{"compound": "GaSe", "system": "sheet", "method": "DFT (LDA)", "ionization energy [eV]": 5.8}
{"compound": "HfSeTe", "system": "freestanding sheet, bilayer, parallel stacking, Te over Hf", "method": "DFT-r2SCAN", "work function [eV]": 4.9}